Simulation summary

amorphous 1:1:2 indium-gallium-zinc oxide, Ga atom (neighbours O at 1.83, 1.83 and 1.85 Å; nearest metal Zn at 2.88 Å; 1.82 Å from the defect) with the most spin in its sphere at an O vacancy (charge +1; the missing O was bonded to 1 In and 2 Ga; nearest metals Ga at 1.8 Å, Ga at 1.8 Å, In at 2.3 Å, Zn at 3.1 Å and Ga at 3.4 Å) | r²SCAN (remark: not checked against measurements; a learned potential made the glass; this method's Ga and In couplings were 30 to 70% too small in two measured radicals; the isotropic part lacks core polarization; this form is never the stable one in HSE06) | A_iso(⁶⁹Ga) 873 MHz | principal value of A(⁶⁹Ga) with the smallest magnitude 823 MHz | principal value of A(⁶⁹Ga) with the second-largest magnitude 827 MHz | largest-magnitude ⁶⁹Ga A-tensor principal component 969 MHz
rearranged form of amorphous InGaZnO4 with OH, after adsorbing 6.9 HF per nm², removal of one surface atom as H2O(g), 1.16 nm² cell | rev-vdW-DF2//r²SCAN+rVV10 (remark: not checked against measurements; a rebuilt layer, which a real surface needn't reach; an upper bound; one patch of a glass that a learned potential made) | E_removal (easiest site found, any ligands from the surface) 0.94 eV
Li–Zr pair (neutral atoms, isolated), lowest-energy electronic solution found, vs. two non-interacting atoms | scalar-relativistic MP2 (remark: not checked against measurements) | interaction energy at a separation of 0.35 Å 768.3 eV | interaction energy at a separation of 0.4 Å 554.4 eV | interaction energy at a separation of 0.45 Å 405.1 eV | interaction energy at a separation of 0.5 Å 300.8 eV | interaction energy at a separation of 0.6 Å 175.2 eV | interaction energy at a separation of 0.7 Å 109.0 eV
α-Al2O3 (space group R-3c), C on O's site next to N on O's site, charge 0, spin 1/2, about C1 symmetry, nucleus: N with 1 C at 1.54 Å and 3 Al at 1.84 to 1.95 Å, part of the defect, 1.54 Å from the atom with the most spin | HSE06 | PAW-sphere p spin population of the atom 0.047 electrons
aqueous [B(OH)4]⁻, tetrahedral, singlet | ωB97M-V/SMD//B3LYP-D4 with no outer waters | intrinsic atomic orbital (IAO) charge of the B atom 0.91 e | average OH ligand charge (IAO) -0.48 e | q_IAO(most positive H) 0.384 e
SrCuP (space group P63/mmc, No. 194), r2SCAN lattice parameters and atomic positions | r²SCAN+SOC (remark: its Fermi surface is small, so slight doping could change this greatly; it has a gap, or nearly one, in some functional, so may be no metal) | ballistic conductance per unit area across the (0001) plane 0.0120 ×10¹⁵ S/m² | ballistic conductance per unit area across the (10-10) plane 0.0257 ×10¹⁵ S/m² | ballistic conductance per unit area across the (11-20) plane 0.0256 ×10¹⁵ S/m² | ballistic conductance per unit area across the (10-11) plane 0.0242 ×10¹⁵ S/m²
diplatinum silicide (Pt2Si) (space group I4/mmm, No. 139), vacancies created by randomly removing Pt atoms, 6.1 defects per 100 lattice sites, i.e. 9% of the Pt sublattice | PBEsol (remark: even the perfect host changes shape in PBEsol, so it may not keep this structure) | RMS atomic displacement from lattice sites 0.08 Å | largest principal strain against the perfect crystal at equal volume (in any cell, uncertain by up to 2 points) 0.4 %
FeAl (space group Pm-3m), cleavage on the (100) plane, cut between atomic planes 1.42 Å apart, with Fe outermost on one side and Al on the other | r²SCAN (remark: a lower, probably false magnetic state was set aside) | cohesive stress at a rigid separation of 0.15 Å 17.0 GPa | cohesive stress at a rigid separation of 0.3 Å 28.3 GPa | cohesive stress at a rigid separation of 0.45 Å 34.6 GPa | cohesive stress at a rigid separation of 0.6 Å 37.6 GPa | cohesive stress at a rigid separation of 0.7 Å 37.7 GPa | cohesive stress at a rigid separation of 0.8 Å 37.6 GPa
dissociative electron attachment to gas-phase MoOS2 yielding S⁻ and MoOS | ωB97M-V//ωB97X-D3(BJ) (remark: not checked against measurements; unsure, as CCSD(T) disagrees) | thermochemical onset at 0 K 1.84 eV
Se vacancy with added F near the interface of amorphous HfO2 on monolayer WSe2, at a depth of 1.6 Å in single-layer WSe2 from interface 1 | TASK (remark: one site in one model; a metastable level in HSE06; the same calculation in HSE06 missed its lab check) | energy separation from the monolayer WSe2 VBM up to the (+1/0) transition level 0.88 eV
W(110) (clean surface), reaction HfCp(NMe2)3 → C11H22HfN3* + H* (by C-H scission; HfCp(NMe2)3 = (cyclopentadienyl)tris(dimethylamido)hafnium) at a full inhibitor layer of 1,3-dimethylimidazol-2-ylidene (bound by IMe → C5H7N2* + ½ H2; 3.4 per nm²), cell footprint 1.48 nm², gas pressure set to 10 Pa | transition-state theory on optB88-vdW//r²SCAN+rVV10 (remark: not checked against measurements; a product has no bond to the surface, and might desorb; an unconfirmed saddle; with estimated vibrations) | log10(k_rev/s⁻¹) at 250 °C 3.0
O-precovered Ru(0001) (0.25 ML, hcp sites, 2×2), surface Ru atom (bonded to 9 Ru, and to Cl of the adsorbate; 1.2 Å below the adsorbate-free surface's top heavy atom; one of 3 alike) beside reacted SiMe2Cl2 (split into C2H6ClSi (on O and Ru) and Cl (on Ru)), coverage = 0.99/nm2 | r²SCAN ΔSCF on r²SCAN+rVV10 geometries (remark: its lab check passed, but had no case like this; other products may be lower) | E_B(Ru 3d5/2) (E_F = 0, calibrated to one experimental line) 279.64 eV | ΔBE(Ru 3d5/2) vs. the substrate peak -0.35 eV | ΔBE_initial(Ru 3d5/2) vs. substrate peak -0.29 eV | final-state contribution to the Ru 3d5/2 core-level shift relative to the substrate peak -0.06 eV